- alpha-cristobalite SiO<sub>2</sub> (101) surface carrying 4.9 × 10¹⁴ single silanols/cm², loss peak (mostly the antisymmetric C-H stretch of CH2 bonded to two C) in the infrared difference spectrum (after less before, reacting groups only, field normal to the surface, 20 cm-1 line width) of the step O-Ru(EtCp)* + N2H4 → O-Ru(NHNH2)* + EtCpH (earlier: Ru(EtCp)(dmpd) binds at O-H and loses dmpd as Hdmpd; dmpd = 2,4-dimethylpentadienyl), A<sub>cell</sub> = 1.6 nm²: r2SCAN+rVV10 (remark: such values missed their lab check in r2SCAN+rVV10; the product may have lower forms) ω<sub>harm</sub> 3033 cm^-1
- HfO2 (Pca21), C on O's site next to N on O's site, charge +3, at a 3-fold site of O, C1 symmetry, local vibrational mode: the highest of 2, shared by the defect's C and N: DFT-r2SCAN (remark: its lab check passed, but had no case like this; the structure may be metastable in r2SCAN) harmonic vibrational wavenumber 1563 cm^-1, harmonic frequency ω with nitrogen-15 substituted for the defect's nitrogen-14 atom 1540 cm^-1, harmonic frequency with ¹³C substituted for ¹²C at the defect C atom 1529 cm^-1
- uncovered (111) face of iridium, band of the rock of CH2 bonded to two C (the lower in wavenumber of 2 such; 2 modes per cell) at the reacting site after the step Ru(EtCp)2 → C14H17Ru* + H* (Ru(EtCp)2 dissociates at a C-H bond of an ethyl's CH3), A<sub>cell</sub> = 1.0 nm²: DFT-PBEsol (remark: such values missed their lab check in r2SCAN+rVV10; the product may have lower forms) ω<sub>harm</sub> (intensity-weighted mean) 338 cm^-1
- uncovered (0001) face of ruthenium, band of the symmetric N-C stretch of CH3 bonded to N (one mode per cell) at the reacting site before the step NMe2* → NMe* + CH3* (earlier: NMe2 is adsorbed alone), A<sub>cell</sub> = 1.0 nm²: DFT-PBEsol (remark: such values missed their lab check in r2SCAN+rVV10) ω<sub>harm</sub> 926 cm^-1
- β-Si<sub>3</sub>N<sub>4</sub>(0001) (NH<sub>2</sub>: 6.0 nm⁻², NH: 6.0 nm⁻²), band of the twist of NH2 bonded to Hf and Si (mixed with the wag of NH2 bonded to Hf and Si; the higher in wavenumber of 2 such; one mode per cell) at the reacting site after the step N-HfCl2(NH2)* + NH3 → N-HfCl(NH2)2* + HCl (earlier: HfCl4 binds at N-H and loses Cl as HCl, then NH3 replaces the grafted group's Cl with NH2, releasing HCl), A<sub>cell</sub> = 1.5 nm²: r2SCAN+rVV10 (remark: such values missed their lab check in r2SCAN+rVV10; the product may have lower forms) ω<sub>harm</sub> 1066 cm^-1
- 3C-silicon carbide (F-43m), N at an interstitial site (N<sub>i</sub>), 3C polytype, charge -1, C1 symmetry, local vibrational mode: the 2nd highest of 2, mostly of atoms other than the defect's N: DFT-r2SCAN (remark: may lie within the host's longitudinal optical band) harmonic vibrational wavenumber 988 cm^-1, harmonic frequency ω with nitrogen-15 substituted for the defect's nitrogen-14 atom 986 cm^-1
- adsorbate-free Si(001)-(2x1), band of the Ge-Si stretch of SiH3 bonded to Ge (one mode per cell) at the reacting site after the step SiH4(g) → SiH3* + H* (at neighbouring atoms of two dimers in one row (bare Ge and bare Ge)), A<sub>cell</sub> = 2.4 nm²: DFT-PBEsol (remark: the product may have lower forms) ω<sub>harm</sub> 343 cm^-1
- GaN(10-10), with one NH2 on each top Ga and one H on each top N, band of the wag of NH2 bonded to Ga and Hf (one mode per cell) at the reacting site after the step N-H* + HfCl4 → N-HfCl3* + HCl, 1.0 nm² cell: r2SCAN+rVV10 (remark: the product may have lower forms) ω<sub>harm</sub> 905 cm^-1
- α-Al<sub>2</sub>O<sub>3</sub>(0001) (hydroxylated, bridging OH: 15.3 nm⁻²), band of the rock of CH3 bonded to Si (mixed with the antisymmetric Si-C stretch of CH3 bonded to Si; the 3rd highest in wavenumber of 3 such; 2 modes per cell) at the reacting site before the step O-SiMe3* + AlMe3 → O-AlMe2* + SiMe4 (earlier: SiMe3(NMe2) binds at O-H and loses NMe2 as HNMe2), A<sub>cell</sub> = 1.4 nm²: rev-vdW-DF2 (remark: such values missed their lab check in r2SCAN+rVV10) ω<sub>harm</sub> (intensity-weighted mean) 647 cm^-1